Calculated properties

Pd₂PtSn₂ (Cmc2₁) by PET-OMat-S (machine-learned potential) => bulk modulus B0 124 GPa
Co₄PdNi (P3m1) by DFT-r2SCAN => bulk modulus B0 208 GPa